DFT results

| crystal | symmetry | system | method | remark | result |
|---|---|---|---|---|---|
| Sm3NiGaS7 | P63 | at 300 K | r2SCAN | - | phonon thermal conductivity in the a direction inside one 100 nm grain 0.98 W m-1 K-1; b-axis lattice thermal conductivity of a single 100 nm grain 0.98 W m-1 K-1; c-axis lattice thermal conductivity of a single 100 nm grain 1.7 W m-1 K-1 |
| SrCaMgF6 | P-31c | - | r2SCAN | - | static dielectric constant κ 7.9 |
| YLuO3 | P6_3/mmc | - | HSE06 | - | ion-clamped dielectric constant 3.58; index of refraction 1.89; optical anisotropy Δn 0.038; below-gap reflectance 0.095; electronic dipole polarizability 8.08 Å³ per formula unit |
| TlMgSm | P-62m | - | r2SCAN + spin-orbit coupling | The undoped crystal's own electrons and holes change the coefficient by 10 μV/K or more up to 10²⁰ per cm³ at 300 K, up to 10²⁰ at 600 K and up to 10²¹ at 900 K, and the second set's often at heavier doping and lower temperature too. Those values, of which some even have their sign reversed, hang on the overlap, and on giving electrons and holes the same relaxation time. r2SCAN can close a real gap. In the DFT code and without spin-orbit coupling, HSE06 gives these bands no gap | Seebeck coefficient S of the undoped material at room temperature -40 uV/K; Seebeck coefficient S of the undoped material at 600 K -35 uV/K; Seebeck coefficient S of the undoped material at 900 K -22 uV/K |
| Mg3Mn2O8 | Cmce | at 600 K | r2SCAN+U | - | median free path of the heat carriers 17 nm; median vg (heat carriers) 3.9 km s⁻¹; median τ of heat-carrying phonons 4.1 ps |
| VAg3Se3S | R3m | - | r2SCAN+rVV10 | - | F_vib(50 K) 28 meV per atom; F_vib(100 K) 21 meV per atom; F_vib(200 K) -4 meV per atom; F_vib(298 K) -40 meV per atom; F_vib(600 K) -193 meV per atom; F_vib(1000 K) -455 meV per atom |
| olivine Fe2GeS4 | - | at 300 K | r2SCAN | - | size of cubic forces relative to harmonic forces in per cent for classical thermal motion 19; four-phonon percentage of the total scattering rate of heat-carrying phonons 7; wave-like tunneling share of κL in percent 12 |
| Y4CaSrS8 | R3m | at 600 K | r2SCAN+rVV10 | - | median free path of the heat carriers 28 nm; median vg (heat carriers) 2.4 km s⁻¹; median τ of heat-carrying phonons 9.9 ps |
| Cu3PO4 | P-3m1 | p-type conduction | r2SCAN + spin-orbit coupling | The undoped crystal's own electrons and holes change the coefficient by 10 μV/K or more up to 10¹⁹ per cm³ at 600 K and up to 10²⁰ at 900 K, and the second set's often at heavier doping and lower temperature too. Those values, of which some even have their sign reversed, hang on the gap, and on giving electrons and holes the same relaxation time. r2SCAN usually makes a gap too narrow. HSE06 gives these bands a gap of 1.96 eV | Seebeck coefficient S at T = 900 K and doping concentration 1e+18 cm⁻³ -340 uV/K; Seebeck coefficient S at T = 900 K and doping concentration 1e+19 cm⁻³ -231 uV/K; Seebeck coefficient S at T = 900 K and doping concentration 1e+20 cm⁻³ 392 uV/K; Seebeck coefficient S at T = 900 K and doping concentration 1e+21 cm⁻³ 273 uV/K |
| CaTi4(PO4)6 | R-3 | electrons | HSE06 + spin-orbit coupling | The electrons are so heavy that they may hop rather than move in bands, which the calculation assumes | Seebeck coefficient S at T = 600 K and doping concentration 1e+18 cm⁻³ -844 uV/K; Seebeck coefficient S at T = 600 K and doping concentration 1e+19 cm⁻³ -646 uV/K; Seebeck coefficient S at T = 600 K and doping concentration 1e+20 cm⁻³ -448 uV/K; Seebeck coefficient S at T = 600 K and doping concentration 1e+21 cm⁻³ -249 uV/K |
| Pb8InRb5 | R-3m | - | r2SCAN + spin-orbit coupling | The undoped crystal's own electrons and holes change the coefficient by 10 μV/K or more up to 10¹⁹ per cm³ at 600 K and up to 10²⁰ at 900 K, and the second set's often at heavier doping and lower temperature too. Those values hang on the gap, and on giving electrons and holes the same relaxation time. r2SCAN usually makes a gap too narrow. HSE06 gives these bands a gap of 0.51 eV | intrinsic electron or hole concentration at room temperature 1.9e+16 cm⁻³; intrinsic electron or hole concentration at 600 K 3.2e+18 cm⁻³; intrinsic electron or hole concentration at 900 K 2.3e+19 cm⁻³ |
| MoSeS | P-3m1 | at 300 K | r2SCAN+rVV10 | - | size of cubic forces relative to harmonic forces in per cent for classical thermal motion 11; four-phonon percentage of the total scattering rate of heat-carrying phonons 2; wave-like tunneling share of κL in percent 0.00 |